Calculations on one impact of a neutral 50 eV Ar atom on SiO2 (amorphous, 1.4 free OH/nm²) (75° off-normal incidence, trajectory 1.09 Å from O 0.7 Å beneath the top and 0.87 Å from Si 1.7 Å beneath the top, 0 K substrate) with r²SCAN+rVV10 on r²SCAN geometries (remark: not checked against measurements; one trajectory, not a mean; a learned potential made the glass) yield a reaction energy for initial slab + free projectile → relaxed slab + outgoing species at rest of 2.23 eV.
Calculations on one impact of a neutral 75 eV Ar atom on uncovered Ru(0001) substrate (normal incidence, aimed 0.1 Å from the topmost Ru atom, impact parameters 0.10 Å to top-layer Ru and 1.48 Å to Ru lying 2.0 Å below the top, slab temperature 0 K) with r²SCAN+rVV10 on r²SCAN geometries (remark: not checked against measurements; not converged with the k-mesh; one trajectory, not a mean) yield a reaction energy for initial slab + free projectile → relaxed slab + outgoing species at rest of 6.21 eV.
Calculations on one impact of a neutral 50 eV Ar atom on uncovered Cu(111) substrate (normal incidence, aimed 0.1 Å from the topmost Cu atom, impact parameters 0.10 Å to top-layer Cu and 1.36 Å to Cu lying 2.1 Å below the top, slab temperature 0 K) with r²SCAN (remark: not checked against measurements; a longer run might end differently; one trajectory, not a mean; too near zero to tell its sign) yield a reaction energy for initial slab + free projectile → relaxed slab + outgoing species at rest of 0.09 eV.